bare monoclinic-phase ZrO₂ (1̄11) substrate, C atom (bonded to O, and to Zr of the surface) of intact adsorbed CO, coverage 0.75 per nm²
functional: r2SCAN+rVV10
bond length C-O: 1.12 Å
bond length C-Zr (to the surface): 2.56 Å
height above the adsorbate-free surface's top heavy atom: 1.3 Å

ferroelectric orthorhombic hafnium oxide, C–Si complex (C_O–Si_Hf), charge +2, at a 4-fold site of O, C1 symmetry
functional: PBEsol at r2SCAN's lattice
remark: the structure may be metastable in r2SCAN
bond length C-O (the shortest at the defect, 96-site cell, one k-point): 1.449 Å
mean distance from Si to 3 O neighbours (for the defect's Si, 96-site cell, one k-point): 1.687 Å